Calculated properties

Cs$_{3}$ScV$_{2}$O$_{8}$(0001) (space group P$\bar{3}$m1), atoms: as cut
functional: r2SCAN+rVV10
semilocal ionization energy: 4.72 eV
χ (semilocal DFT): 1.18 eV